1. Pb₃SSe₂ (#2), neutral native Pb interstitial, relative to the pure elements, supercell of 24 atoms: DFT-HSE06 (remark: doubtful: it includes the strain energy of another functional's geometry) ΔE_f 2.75 eV
2. In₃SbSe₂ (#139), neutral In-on-Se antisite, relative to the pure elements, supercell of 30 atoms: r2SCAN+SOC (remark: doubtful: it includes the strain energy of another functional's geometry) ΔE_f 1.35 eV
3. Sn₃Ge₃Si (#44), neutral native Si interstitial, relative to the pure elements, supercell of 28 atoms: rev-vdW-DF2 (remark: doubtful: it includes the strain energy of another functional's geometry) ΔE_f 2.08 eV
4. BiCs₂Cl₅ (#107), neutral Bi vacancy, relative to the pure elements, supercell of 32 atoms: DFT-PBEsol ΔE_f 4.61 eV